First-principles data

| crystal | space group | system | functional | result |
|---|---|---|---|---|
| gray arsenic | No. 166 | -1% strain applied along the [11-20] axis | GAM | density of electronic states g(E) within roughly 0.2 eV on either side of the Fermi level 0.082 states/eV per atom |
| TaNb3Rh4In2 | Amm2 | - | optPBE-vdW | density of electronic states g(E) within roughly 0.4 eV on either side of the Fermi level 0.821 states/eV per atom; ΔH_mix relative to Ta2Rh2In (I4/mmm) and Nb2Rh2In (I4/mmm) 0.818 meV atom⁻¹ |